Within PET-OMat-S+D3(BJ) (machine-learned potential), AgNaIn2Te4 (I-4) is found to have an arithmetic mean of the Voigt and Reuss shear moduli of 4.79 GPa, a VRH Young's modulus of 13.69 GPa, an elastic stiffness constant C11 of 37.99 GPa, an elastic stiffness constant C12 of 28.06 GPa, an elastic stiffness constant C13 of 29.86 GPa and an elastic stiffness constant C33 of 34.82 GPa. CoZn6Pd (P4/mmm) (under an applied pressure of 15 GPa) was studied in BEEF-vdW, where its cell volume per atom equals 12.6 A^3/atom. Within DFT-PBEsol, Sn3Pb3STe5 (Cm) ((001)-plane biaxial strain: -1.6%) is found to have a cell volume per atom of 30.2 A^3/atom. Within DFT-HSE06, MgZr4In5 (P4/mmm) is found to have a N(E) within ~0.2 eV of E_F of 0.437 states/eV per atom.